Simulation summary

[HSE06 hybrid DFT] cubic Mo₇Ni (space group #229): energy of formation = 0.14 eV per atom
[r2SCAN meta-GGA] Cu2Al2GeO6 (space group C2/m) (remark: doubtful): hole mass (harmonic mean over directions) = 2.471 m_e
[HSE06 hybrid DFT] orthorhombic Ti₂Mo₅Co (space group #47), uniaxial strain ε = +1% along [100]: density of states within about 0.2 eV of the Fermi level = 0.543 states/eV per atom, spin polarisation near the Fermi level = 20.08 %, largest spin moment on one atom = 1.804 μB
[DFT (PBEsol)] tetragonal Ag₅Cu₄ (space group #139): energy of formation = 0.04 eV per atom
[HSE06 hybrid DFT] Ga2Te5 (space group I4/m): lattice constant a = 8.106 Å, lattice constant c = 6.918 Å, density = 5.680 g/cm³, mean distance to the nearest neighbour = 2.700 Å, shortest distance from Te to its first shell of neighbours = 2.648 Å, longest distance from Te to its first shell of neighbours = 3.011 Å [measured: a = 7.913, c = 6.848 Å (tetragonal), density = 5.85 g/cm³ (tetragonal, single crystal, directly measured density)]
[HSE06 hybrid DFT] tetragonal Rb₅AgO₂Se (space group #123), in the Rb₅AgO₂Te lattice: calculated smallest direct gap = 2.374 eV
[r2SCAN+D3(BJ)] monoclinic SbP₅ (space group #8), biaxial ε∥ = -1.5%, (001) plane: volume = 20.0 Å³ per atom
[PET-OMat-S (machine-learned potential)] rhombohedral ScNiPd₃In (space group #160) (remark: without LO-TO splitting): top optical phonon = 305 cm⁻¹